{"compound": "Ru5Si3", "space_group": "P6_3/mcm, no. 193", "system": "neutral Si-site vacancy, 32-atom supercell", "method": "HSEsol", "density of states within about 0.4 eV of the Fermi level [states/eV per atom]": 0.471}
{"compound": "SrCaAgBi", "space_group": "F-43m, no. 216", "system": "Cd incorporated on the Ag sublattice, substituted fraction x = 1/8", "method": "r2SCAN+rVV10", "remark": "doubtful: the moment doesn't fit the electron count, so bands are partly filled on this k-mesh", "net spin moment of the cell [μB]": 0.603, "largest spin moment on one atom [μB]": 0.085}
{"compound": "InGaAlN3", "space_group": "Cc, no. 9", "system": "Cd incorporated on the In sublattice, substituted fraction x = 1/6", "method": "DFT-HSE06", "remark": "doubtful: the k-mesh, or the interpolation on it, may be too coarse", "calculated gap between filled and empty levels [eV]": 0.000}
{"compound": "CdMnBr4", "space_group": "R-3m, no. 166", "system": "Au incorporated on the Mn sublattice, substituted fraction x = 1/4", "method": "rev-vdW-DF2", "remark": "doubtful: the moment doesn't fit the electron count, so bands are partly filled on this k-mesh", "net spin moment of the cell [μB]": 14.96, "largest spin moment on one atom [μB]": 4.402}
{"compound": "Ba2LaAu", "space_group": "P4mm", "method": "DFT-PBEsol", "elastic Debye temperature [K]": 125.9}
{"compound": "SrZn3", "space_group": "C2/m, no. 12", "method": "DFT-r2SCAN", "density of states within about 0.4 eV of the Fermi level [states/eV per atom]": 0.451}
{"compound": "Zr2WVC4", "space_group": "R3m", "method": "HSE12s", "density of states within about 0.2 eV of the Fermi level [states/eV per atom]": 0.250}
{"compound": "Au3Al2", "space_group": "Pnma, no. 62", "system": "In incorporated on the Au sublattice (next to 6 Al and 4 Au), substituted fraction x = 1/24", "method": "DFT-r2SCAN", "density of states within about 0.4 eV of the Fermi level [states/eV per atom]": 0.218}
{"compound": "YAu2Ga2", "space_group": "P4/nmm, no. 129", "method": "DFT-PBEsol", "energy of formation [eV per atom]": -0.6}
{"compound": "Pt3TeSe5", "space_group": "R3, no. 146", "system": "2D slab, 1-layer-thick film", "method": "r2SCAN+D3(BJ)", "remark": "doubtful", "electron affinity [eV]": 4.5}
{"compound": "ScOBr (scandium oxybromide)", "space_group": "Pmmn, no. 59", "system": "2D slab, 3-layer", "method": "rVV10", "hole mass (harmonic mean over directions) [m_e]": 1.130}
{"compound": "RuCuZn2", "space_group": "R-3m", "method": "DFT-r2SCAN", "lattice constant a [Å]": 2.689, "lattice constant c [Å]": 25.13, "density [g/cm³]": 9.352, "mean distance to the nearest neighbour [Å]": 2.590, "shortest distance between two atoms [Å]": 2.572}
{"compound": "Rb2AcOsO6(110) slab", "space_group": "Fm-3m, no. 225", "system": "12.3 Å thin film", "method": "DFT-HSE06", "remark": "doubtful: it includes the strain energy of another functional's geometry", "surface energy [J/m²]": 0.7}
{"compound": "CsCaI3 (cesium calcium iodide)", "space_group": "R-3c, no. 167", "system": "(10-10) facet, 10.0 Å thin film", "method": "DFT-HSE06", "mean distance to the nearest neighbour [Å]": 3.165, "distance between the film's outermost nuclei [Å]": 9.598, "shortest distance between two atoms [Å]": 2.932}
{"compound": "Tl2AlGaSe4", "space_group": "I-42m", "method": "DFT-HSE06", "calculated band gap [eV]": 1.1}
{"compound": "BeCd4Te5", "space_group": "Imm2", "method": "mBEEF", "calculated smallest direct gap [eV]": 1.431}